Calculated properties

Pt₂SSe₃, neutral sulfur antisite on the platinum site (S_Pt) (next to 1 S and 5 Se) in a sheet, 24-atom cell, from the pure elements by HSE06 → formation enthalpy 3.16 eV
Y₄PdS₂ (No. 63), neutral carbon at an interstitial site (Cᵢ), 28-atom cell, from the pure elements by vdW-DF3-opt1 (remark: doubtful: it includes the strain energy of another functional's geometry) → formation enthalpy -0.04 eV
In₃AlAs₄ (No. 115), neutral native indium interstitial (Inᵢ), 32-atom cell, from the pure elements by LDA (remark: doubtful: it includes the strain energy of another functional's geometry) → formation enthalpy 2.50 eV
V4W5 (I4/mmm), neutral V-on-W antisite (14-fold site), 27-atom cell, W-rich by LDA (remark: doubtful: it includes the strain energy of another functional's geometry) → formation enthalpy 0.49 eV